Within r²SCAN+rVV10, Co(C10H8N2)(C2O4) [C2, #5] is found to have an average volume per atom of 12.1 Å³/atom.